{"formula": "Y4CNSe2", "sg": "P2/m", "case": "B substituting for N, 1 in 4", "xc": "r2SCAN meta-GGA", "DOS within ~0.4 eV of EF [states/eV per atom]": 0.176}
{"formula": "Ca₂MgZn₄Al₃", "sg": "P4̄m2", "case": "neutral antisite zinc on the aluminum sublattice (5-fold site), periodic cell with 30 atoms", "xc": "r2SCAN meta-GGA", "DOS within ~0.4 eV of EF [states/eV per atom]": 0.421}
{"formula": "shandite-type Rh₃Pb₂S₂", "xc": "DFT-LDA", "DOS within ~0.4 eV of EF [states/eV per atom]": 0.505}
{"formula": "Mn₃CoAl₄", "sg": "P4/mmm", "case": "germanium dopant on an aluminum site (12-fold site), 1 in every 16 substituted", "xc": "MVS", "remark": "doubtful", "DOS within ~0.4 eV of EF [states/eV per atom]": 0.548, "spin polarization ratio near the Fermi energy [%]": -21.59, "total spin magnetic moment of the cell [Bohr magnetons]": 34.65, "maximum local spin moment [Bohr magnetons]": 3.199}
{"formula": "Ti₄AuAsN₂", "sg": "P6̄m2", "case": "phosphorus dopant on an arsenic site, 1 in every 4 substituted", "xc": "GGA-PBEsol", "DOS within ~0.4 eV of EF [states/eV per atom]": 0.499}
{"formula": "RuNi₆Zn", "sg": "P4/mmm", "xc": "GGA-PBEsol", "DOS within ~0.4 eV of EF [states/eV per atom]": 1.396}
{"formula": "ScRuGa", "sg": "P6̄2m", "xc": "DFT-LDA", "DOS within ~0.4 eV of EF [states/eV per atom]": 0.560}
{"formula": "Y2PtAl", "sg": "P4/mmm", "case": "neutral Y-on-Al antisite, 32-atom cell", "xc": "r2SCAN meta-GGA", "DOS within ~0.4 eV of EF [states/eV per atom]": 0.563}
{"formula": "Ta₂MoN₃", "sg": "P6̄m2", "case": "neutral missing molybdenum atom, periodic cell with 24 atoms", "xc": "GGA-PBEsol", "DOS within ~0.4 eV of EF [states/eV per atom]": 0.318}
{"formula": "Ag4Cu2Al7In", "sg": "Cm", "case": "far pair", "xc": "r2SCAN meta-GGA", "DOS within ~0.4 eV of EF [states/eV per atom]": 0.319, "pairwise interaction energy ΔE_int (positive = repulsive) [eV]": -0.140}
{"formula": "Au₃Mg₂Cu₂", "sg": "I4mm", "xc": "GGA-PBEsol", "DOS within ~0.4 eV of EF [states/eV per atom]": 0.311}
{"formula": "La₂Hf", "sg": "Immm", "xc": "GGA-PBEsol", "DOS within ~0.4 eV of EF [states/eV per atom]": 1.431}
{"formula": "Ba₂AuIn₄Ge₃", "sg": "C222", "case": "gallium dopant on a germanium site (4-fold site), 1 in every 9 substituted", "xc": "r2SCAN+SOC", "DOS within ~0.4 eV of EF [states/eV per atom]": 0.352}
{"formula": "ScZr₄N", "sg": "P1̄", "case": "neutral interstitial hydrogen atom, periodic cell with 36 atoms", "xc": "MS1", "DOS within ~0.4 eV of EF [states/eV per atom]": 0.855}
{"formula": "TiPd₂Zn₃", "sg": "P4mm", "xc": "BLYP", "DOS within ~0.4 eV of EF [states/eV per atom]": 0.579, "spin polarization ratio near the Fermi energy [%]": 2.80, "maximum local spin moment [Bohr magnetons]": 0.364}
{"formula": "Ru₃PtAl₄", "sg": "Pmmm", "case": "germanium dopant on an aluminum site (next to 6 Al, 2 Pt and 6 Ru), 1 in every 16 substituted", "xc": "HSE06 hybrid DFT", "DOS within ~0.4 eV of EF [states/eV per atom]": 0.234}
{"formula": "Nb₂Mn₃Pt", "sg": "R3̄m", "case": "neutral antisite manganese on the platinum sublattice, periodic cell with 24 atoms", "xc": "vdW-DF", "DOS within ~0.4 eV of EF [states/eV per atom]": 1.185, "spin polarization ratio near the Fermi energy [%]": -1.00, "maximum local spin moment [Bohr magnetons]": 1.312}
{"formula": "PdRhAg", "sg": "P2/m", "xc": "GGA-PBEsol", "DOS within ~0.4 eV of EF [states/eV per atom]": 1.268}
{"formula": "La5YSb6", "sg": "C2/m", "case": "neutral Sb vacancy (site 1 of 2), 36-atom cell", "xc": "GGA-PBEsol", "DOS within ~0.4 eV of EF [states/eV per atom]": 0.310}
{"formula": "Ba₂PtPd₃Ga₄", "sg": "C222", "case": "silver dopant on a palladium site (5-fold site), 1 in every 9 substituted", "xc": "HSE06 hybrid DFT", "DOS within ~0.4 eV of EF [states/eV per atom]": 0.420}
{"formula": "ZrMnRh₂", "sg": "Fm3̄m", "case": "neutral antisite manganese on the rhodium sublattice, periodic cell with 32 atoms", "xc": "DFT-LDA", "DOS within ~0.4 eV of EF [states/eV per atom]": 0.619, "spin polarization ratio near the Fermi energy [%]": -16.44, "total spin magnetic moment of the cell [Bohr magnetons]": 38.67, "maximum local spin moment [Bohr magnetons]": 3.756}
{"formula": "Zr₄Ni₇Ge₆", "sg": "Im3̄m", "xc": "DFT-LDA", "DOS within ~0.4 eV of EF [states/eV per atom]": 0.775}
{"formula": "Ta4WC2N3", "sg": "Cm", "xc": "mBEEF", "DOS within ~0.4 eV of EF [states/eV per atom]": 0.318}
{"formula": "Pt₄Ni", "sg": "I4/m", "xc": "GGA-PBEsol", "DOS within ~0.4 eV of EF [states/eV per atom]": 1.557, "spin polarization ratio near the Fermi energy [%]": -15.64, "maximum local spin moment [Bohr magnetons]": 0.541}